DFT results

[r2SCAN meta-GGA] Cu3TiO4 (C2/m, No. 12): max. atomic moment = 0.62 Bohr magnetons, volume magnetization μ0M = 0.00 T, energetic preference for ferromagnetism over the lowest-lying alternative ordering = -5 meV per magnetic atom
[r2SCAN+rVV10] CsY6Ni3Si3Cl6 (P-62m, No. 189) (remark: the magnetic order is undecided): max. atomic moment = 0.09 Bohr magnetons, volume magnetization μ0M = 0.03 T, abs((N_↑ − N_↓)/(N_↑ + N_↓)) at EF = 22 %, energetic preference for ferromagnetism over the lowest-lying alternative ordering = 0.0 meV per magnetic atom
[r2SCAN meta-GGA] W3Co2C (P4_132, No. 213): max. atomic moment = 1.68 Bohr magnetons, volume magnetization μ0M = 0.50 T, abs((N_↑ − N_↓)/(N_↑ + N_↓)) at EF = 40 %, energetic preference for ferromagnetism over the lowest-lying alternative ordering = 14 meV per magnetic atom
[r2SCAN meta-GGA] Ru2RhGe3 (P2_12_12_1, No. 19): max. atomic moment = 0.36 Bohr magnetons, volume magnetization μ0M = 0.13 T, abs((N_↑ − N_↓)/(N_↑ + N_↓)) at EF = 82 %, energetic preference for ferromagnetism over the lowest-lying alternative ordering = 6 meV per magnetic atom